Li3Ti3Ta5Co8Si8 (R3m) by r2SCAN meta-GGA -> density 8.19 g/cm³, energy above competing phases 44 meV/atom, cohesive energy 5.55 eV/atom
BeF2 (C2/m) by r²SCAN+rVV10 -> density 1.73 g/cm³, energy above competing phases 28 meV/atom, cohesive energy 5.38 eV/atom; vs experiment: BeF2 (amorphous): density = 1.98 g/cm³; BeF2 (phase not stated): cohesive energy = 5.13 eV per atom (heats of formation)
Ge2As2S5 (P-3m1) by r²SCAN+rVV10 -> density 4.22 g/cm³, energy above competing phases 184 meV/atom, cohesive energy 3.41 eV/atom
HfGe2MoTe3O2F16 (P1) by r²SCAN+rVV10 -> density 4.75 g/cm³, energy above competing phases 40 meV/atom, cohesive energy 4.47 eV/atom
Ga3Sb2P (Cc) by r²SCAN+rVV10 -> density 5.29 g/cm³, cohesive energy 3.32 eV/atom
Cs11Sb3O14 (P1), spin-unpolarized by r2SCAN meta-GGA -> density 4.45 g/cm³, cohesive energy 3.56 eV/atom
TiCs3S3 (P-1) by r2SCAN meta-GGA -> density 3.61 g/cm³, energy above competing phases -7 meV/atom, cohesive energy 3.75 eV/atom
V2TaRbO8 (P2/c) by r²SCAN+rVV10 -> density 5.38 g/cm³, energy above competing phases 63 meV/atom, cohesive energy 6.17 eV/atom
Th2Te3F2 (R3m) by r2SCAN meta-GGA -> density 7.58 g/cm³, energy above competing phases 19 meV/atom, cohesive energy 5.41 eV/atom
CaGa2Se4 (C2/m) by r²SCAN+rVV10 -> density 4.32 g/cm³, energy above competing phases 85 meV/atom, cohesive energy 3.80 eV/atom; vs experiment: CaGa2Se4 (BaIn2Se4 type, Fddd): density = 4.68 g/cm³ (directly measured density)
ZrHf2C2N (P6_3/mmc) by r2SCAN meta-GGA -> density 10.88 g/cm³, energy above competing phases 52 meV/atom, cohesive energy 7.76 eV/atom, states at Fermi level 0.14 per eV per atom
Be4N2HF (I-42m) by r²SCAN+rVV10 -> density 2.31 g/cm³, energy above competing phases 187 meV/atom, cohesive energy 4.82 eV/atom
GaLiSi2O6 (C2/c) by r2SCAN meta-GGA -> density 3.74 g/cm³, cohesive energy 5.79 eV/atom
RuTcLaSi2 (I-4m2) by r2SCAN meta-GGA -> density 7.19 g/cm³, energy above competing phases 5 meV/atom, cohesive energy 5.95 eV/atom, states at Fermi level 0.46 per eV per atom
ThRu3 (R-3m) by r2SCAN meta-GGA -> density 12.46 g/cm³, energy above competing phases 89 meV/atom, cohesive energy 6.39 eV/atom, states at Fermi level 0.93 per eV per atom
hafnium diarsenide (HfAs2) (Pnma) by r2SCAN meta-GGA -> density 9.70 g/cm³, energy above competing phases -29 meV/atom, cohesive energy 4.90 eV/atom, states at Fermi level 0.09 per eV per atom
GdO2 (C2/m) by r²SCAN+rVV10 -> density 7.87 g/cm³, energy above competing phases -37 meV/atom, cohesive energy 6.52 eV/atom
Sc5Si6 (Cmmm) by r2SCAN meta-GGA -> density 3.34 g/cm³, energy above competing phases 29 meV/atom, cohesive energy 5.14 eV/atom, states at Fermi level 0.37 per eV per atom
LaPd3Si2 (Imma) by r2SCAN meta-GGA -> density 8.17 g/cm³, cohesive energy 5.09 eV/atom, states at Fermi level 0.483 per eV per atom
SnCd15Te16 (I-43m) by r2SCAN meta-GGA -> density 5.56 g/cm³, cohesive energy 2.26 eV/atom
Ga4As2S3 (Cmc2_1) by r²SCAN+rVV10 -> density 4.31 g/cm³, energy above competing phases 22 meV/atom, cohesive energy 3.68 eV/atom
AlMg2LiS4 (Pmn2_1) by r2SCAN meta-GGA -> density 2.05 g/cm³, energy above competing phases 11 meV/atom, cohesive energy 4.12 eV/atom
Sr6Nb7O21 (R-3) by r2SCAN meta-GGA -> density 5.54 g/cm³, energy above competing phases 4 meV/atom, cohesive energy 6.52 eV/atom, states at Fermi level 0.22 per eV per atom
Cs2ZnHfS4 (C2/c) by r²SCAN+rVV10 -> density 4.41 g/cm³, cohesive energy 4.28 eV/atom